We ran DFT (PBEsol) on Ti₃Zn₄Al₅ in Pmmm, no. 47 and found that its shear modulus is 85 GPa and its Young's modulus is 205 GPa.
When TlV2O5 in P21/c is calculated with r2SCAN+U, the shear modulus is 15 GPa and the Young's modulus is 37 GPa.
We ran DFT (r2SCAN) on ZnAl₃GeN₅ in P1, no. 1 and found that its shear modulus is 120 GPa and its Young's modulus is 299 GPa.
We ran DFT (r2SCAN) on MgZn₄InGaO₈ in R3m, no. 160 and found that its shear modulus is 52 GPa and its Young's modulus is 142 GPa.
When KNa₂AlF₆ in R3, no. 146 is calculated with DFT (r2SCAN), the shear modulus is 26 GPa and the Young's modulus is 66 GPa.
When CuAu-ordered Ga2AsP in P-4m2 is calculated with r2SCAN+rVV10, the shear modulus is 53 GPa and the Young's modulus is 130 GPa.
When Zn₃MnO₄ in P4̄3m, no. 215 is calculated with r2SCAN+U, the shear modulus is 35 GPa and the Young's modulus is 98 GPa.
We ran DFT (r2SCAN) on AlTaO4 in C2/m and found that its shear modulus is 88 GPa and its Young's modulus is 229 GPa.
We ran DFT (r2SCAN) on Ta2W3Si10 in C2/m and found that its shear modulus is 179 GPa and its Young's modulus is 421 GPa.
We ran DFT (r2SCAN) on NbNF2 in I4cm and found that its shear modulus is 35 GPa and its Young's modulus is 66 GPa.
When NaAl₄Mo₃Re₄O₂₇ in Pmc2₁, no. 26 is calculated with DFT (r2SCAN), the shear modulus is 74 GPa and the Young's modulus is 182 GPa.
When NaBiP₂Se₆ in P2₁, no. 4 is calculated with DFT (r2SCAN), the shear modulus is 12 GPa and the Young's modulus is 31 GPa.
We ran r2SCAN+rVV10 on CsAlTe₂ in I4̄2d, no. 122 and found that its shear modulus is 10.9 GPa and its Young's modulus is 28.2 GPa.
When Li₃MgV₄Co₅Ge₅ in Imm2, no. 44 is calculated with r2SCAN+rVV10, the shear modulus is 101 GPa and the Young's modulus is 251 GPa.
When RbTlVO₃ in P2₁/m, no. 11 is calculated with r2SCAN+U, the shear modulus is 9 GPa and the Young's modulus is 26 GPa.
We ran DFT (r2SCAN) on Hf6Co2O in C2/m and found that its shear modulus is 70 GPa and its Young's modulus is 180 GPa.
When HfRu2Ir2Ga3 in R3m is calculated with r2SCAN+rVV10, the shear modulus is 106 GPa and the Young's modulus is 278 GPa.
We ran DFT (r2SCAN) on ordered Ba₀.₅Sr₀.₅O in R3̄m, no. 166 and found that its shear modulus is 46 GPa and its Young's modulus is 117 GPa.
When Cs₃CuSiTe₃Se in Cm, no. 8 is calculated with DFT (r2SCAN), the shear modulus is 7 GPa and the Young's modulus is 18 GPa.
We ran DFT (r2SCAN) on SrAlGeO₃(BO₃) in R3̄, no. 148 and found that its shear modulus is 59 GPa and its Young's modulus is 154 GPa.
We ran DFT (r2SCAN) on Lu₂Au₃Al₅ in Cmc2₁, no. 36 and found that its shear modulus is 57 GPa and its Young's modulus is 146 GPa.
We ran r2SCAN+rVV10 on PbSnS₂ in Pmc2₁, no. 26 and found that its shear modulus is 22 GPa and its Young's modulus is 54 GPa.
We ran DFT (r2SCAN) on ordered CuSiAs₁.₅P₀.₅ in Pmn2₁, no. 31 and found that its shear modulus is 35 GPa and its Young's modulus is 93 GPa.
We ran r2SCAN+rVV10 on Nb₂MoSb₂AsTe₄ in I4̄2m, no. 121 and found that its shear modulus is 75 GPa and its Young's modulus is 183 GPa.